Computed values

| Formula | Space group | System | Functional | Result | experiment |
|---|---|---|---|---|---|
| ordered GaAs0.4Sb0.6(11-20) surface | R3m, No. 160 | 4.2 Å film | GGA-PBEsol | mean nearest-neighbor separation 2.513 Å; geometric slab thickness excluding atomic radii 2.882 Å; shortest interatomic distance 2.416 Å | - |
| ordered Al0.75Ga0.25P | P-43m, No. 215 | - | r²SCAN | enthalpy of formation -0.69 eV/atom | - |
| NiRu | R-3m | (11-20) surface, 5.2 Å film | GGA-PBE | specific surface energy 2.53 J/m2 | - |
| MnP-type PtSi(100) surface | - | 11.2 Å film | rev-vdW-DF2 | near-Fermi-level density of states (DOS, window half-width ≈ 0.2 eV) 0.277 states/eV per atom | - |
| c-BP(110) surface | - | 16.0 Å film | HSE | theoretical band gap E_g 1.16 eV | bulk BP (zinc blende, F-43m): band gap 2.0 eV |
| B3C6PN2 | P1, No. 1 | - | GGA-PBEsol | a 3.741 Å; cell length b 4.590 Å; unit-cell parameter c 5.322 Å | - |
| ordered AlAs0.5P0.5(11-20) surface | P3m1, No. 156 | 7.9 Å film | LDA | electron affinity (EA) 3.97 eV | - |
| palladium cobalt nickel oxide (Pd2Co3NiO6) | C2/m, No. 12 | (100) slab, 21.4 Å film | GGA-PBE | specific surface energy 1.00 J/m2 | - |
| ZrHfSr2S2O4 | I4/m, No. 87 | - | GGA-PBE | electron effective mass 0.58 m0 | - |
| MoWGe2Si2 | - | (100)-oriented slab, about 8 Å thick (on the ordered crystal's own axes), with Sn for the outermost Ge | GGA-PBEsol | theoretical band gap E_g 0.00 eV | - |
| intermetallic AuAg(11-20) surface | R-3m, No. 166 | 7.3 Å film | PET-OMat-S (machine-learned potential) | specific surface energy 0.86 J/m2 | - |
| Al6PSb5 | Pm, No. 6 | - | GGA-PBEsol | cell volume per atom 27.7 Å3/atom | - |